Computed values

Within DFT (r2SCAN), 193Ir Mössbauer spectroscopy of Fe3Ir [No. 166] is found to have an Ir Mössbauer isomer shift with respect to iridium metal of 0.94 mm/s.

Within r2SCAN+rVV10, InGaI2 [R-3m] is found to have an in-plane (ab) hole effective mass of 0.23 m_0 and an effective mass of holes in the c direction of 0.36 m_0.